DFT (PBEsol) predicts that the Mo-Ir-Pt-Al compound Mo3IrPtAl3 [P3] (P3 chemical order, 58% hetero-pairs) has an E_form of -0.2 eV atom⁻¹.

AM05 gives the Pd-In compound Pd3In2 [Fddd] (remark: doubtful: it includes the strain energy of another functional's geometry) an E_form of -0.3 eV atom⁻¹.

SevenNet-0+D3(BJ) (machine-learned potential) gives Mg2Zn3Se5 [Imm2] an E_form of -0.9 eV atom⁻¹.

r2SCAN+rVV10 predicts that Nb2Pt2Se5Te3 [P3m1] has an E_form of -0.6 eV atom⁻¹.

HSE06 hybrid DFT gives the Ti-Pd-Cu-In compound TiPdCuIn [F-43m] (remark: doubtful: it includes the strain energy of another functional's geometry) an E_form of -0.5 eV atom⁻¹.

r2SCAN meta-GGA gives magnesium thallium aluminum telluride (MgTlAlTe4) [I-4] an E_form of -0.6 eV atom⁻¹.

r2SCAN meta-GGA predicts that the Mg-Y-Pd compound MgYPd [P-62m] has an E_form of -0.7 eV atom⁻¹.

PET-OMat-S (machine-learned potential) predicts that chromium cobalt germanide (CrCoGe) [P-62m] has an E_form of -0.1 eV atom⁻¹.

LAK gives CsIBr6 [P-1] (remark: doubtful: it includes the strain energy of another functional's geometry) an E_form of -0.8 eV atom⁻¹.

DFT (PBE) predicts that the Pr-Co-Ga compound Pr2Co3Ga9 [Cmcm] has an E_form of -0.5 eV atom⁻¹.

DFT (PBEsol) gives lead tin telluride (PbSn5Te6) [C2/m] an E_form of -0.3 eV atom⁻¹.

DFT (PBEsol) predicts that iron cobalt germanide (Fe2CoGe) [F-43m] has an E_form of -0.2 eV atom⁻¹.

r2SCAN+D4 predicts that In3GaAs2Sb2 [Pmm2] (remark: doubtful: it includes the strain energy of another functional's geometry) has an E_form of -0.3 eV atom⁻¹.

rev-vdW-DF2 predicts that VSnNbS6 [Cm] has an E_form of -0.9 eV atom⁻¹.

DFT (PBEsol) predicts that calcium tungstate [P2/c] has an E_form of -2.7 eV atom⁻¹. When CaWO4 (I41/a) is measured, the formation enthalpy is -1623 kJ/mol (298 K).

PET-OMat-S (machine-learned potential) gives niobium molybdenum sulfide (NbMo2S4) [C2/m] an E_form of -0.8 eV atom⁻¹.

HSE06 hybrid DFT predicts that WTiSSe2Te [P3m1] (remark: doubtful: it includes the strain energy of another functional's geometry) has an E_form of -0.8 eV atom⁻¹.

WC predicts that CaLaAgSSe2 [Cmcm] has an E_form of -1.6 eV atom⁻¹.

DFT-LDA predicts that tantalum ditelluride [P63/mmc] (remark: doubtful: it includes the strain energy of another functional's geometry) has an E_form of -0.3 eV atom⁻¹.

DFT-LDA predicts that titanium vanadium carbide (Ti3V3C4) [P3m1] (remark: doubtful: it includes the strain energy of another functional's geometry) has an E_form of -0.5 eV atom⁻¹.

DFT (PBEsol) gives Cs2YbBrCl3 [Cmme] an E_form of -2.2 eV atom⁻¹.

SevenNet-l3i5+D3(BJ) (machine-learned potential) gives In2Al2Se3Te [Pm] an E_form of -0.5 eV atom⁻¹.

r2SCAN meta-GGA predicts that magnesium gallium tin oxide (MgGa2SnO6) [R3] has an E_form of -2.2 eV atom⁻¹.

SCAN+rVV10 predicts that InGa3P2As2 [P3m1] has an E_form of -0.3 eV atom⁻¹.